Compound, Space group, Case, Theory, Result, experiment
Ni8Sb, I4/mmm, "(110) face, film thickness 10.6 Å", vdW-DF-C09, density of states within about 0.2 eV of the Fermi level 1.599 states/eV per atom; spin polarisation near the Fermi level -46.79 %; largest spin moment on one atom 0.347 μB, -
TiPd2Sn, I4/mmm, "(100) face, film thickness 4.3 Å", DFT-PBEsol, density of states within about 0.2 eV of the Fermi level 0.844 states/eV per atom, -
Ta3W2Mo3, Immm, -, DFT-PBEsol, density of states within about 0.2 eV of the Fermi level 0.450 states/eV per atom; shear modulus (Hill average) 119.9 GPa; Young's modulus (Hill average) 312.6 GPa; Poisson's ratio (Hill average) 0.304; longitudinal speed of sound in a polycrystal 5.256 km/s; transverse speed of sound in a polycrystal 2.790 km/s, -
LaNiCu2, P-1, -, DFT-PBEsol, density of states within about 0.2 eV of the Fermi level 0.569 states/eV per atom, -
TaSn2, P6222, "(0001) face, film thickness 12.3 Å", DFT (LDA), density of states within about 0.2 eV of the Fermi level 0.905 states/eV per atom, -
Ru2NiCu, P4/mmm, -, r2SCAN+rVV10, density of states within about 0.2 eV of the Fermi level 1.085 states/eV per atom; mean Fermi velocity 3.444 10⁵ m/s, -
TbAu2Si2, I4/mmm, -, DFT-r2SCAN, density of states within about 0.2 eV of the Fermi level 1.097 states/eV per atom; spin polarisation near the Fermi level -78.18 %; largest spin moment on one atom 5.684 μB, ordered moment 8.7 μB (for Tb)
Rh2In2Sn, P-3m1, -, DFT (LDA), density of states within about 0.2 eV of the Fermi level 0.453 states/eV per atom, -
IrRhZnAl, F-43m, -, DFT-r2SCAN, density of states within about 0.2 eV of the Fermi level 0.240 states/eV per atom; mean Fermi velocity 9.530 10⁵ m/s, -
orthorhombic CaNbO3, -, "(100) face, film thickness 8.5 Å", DFT-PBEsol, density of states within about 0.2 eV of the Fermi level 0.457 states/eV per atom, -
Ti4Ir3, P63/m, "(0001) face, film thickness 11.0 Å", DFT-HSE06, density of states within about 0.2 eV of the Fermi level 0.544 states/eV per atom, -
FePt3Ga, C2/c, -, HISS, density of states within about 0.2 eV of the Fermi level 0.254 states/eV per atom; spin polarisation near the Fermi level -19.83 %; largest spin moment on one atom 3.735 μB, -
Ta2Nb5, R-3m, "(0001) face, film thickness 19.9 Å", DFT-r2SCAN, density of states within about 0.2 eV of the Fermi level 1.240 states/eV per atom, -
VMo4, C2/m, -, DFT-PBEsol, density of states within about 0.2 eV of the Fermi level 0.534 states/eV per atom; shear modulus (Hill average) 117.0 GPa; Young's modulus (Hill average) 306.2 GPa; Poisson's ratio (Hill average) 0.309; longitudinal speed of sound in a polycrystal 6.591 km/s; transverse speed of sound in a polycrystal 3.468 km/s, -
CrIr3, P63/mmc, -, vdW-DF-C09, density of states within about 0.2 eV of the Fermi level 0.782 states/eV per atom; spin polarisation near the Fermi level 30.48 %; largest spin moment on one atom 0.896 μB, -
Cs2TaF2Br4, C2/m, "(110) face, film thickness 12.2 Å", DFT-PBEsol, density of states within about 0.2 eV of the Fermi level 0.517 states/eV per atom, -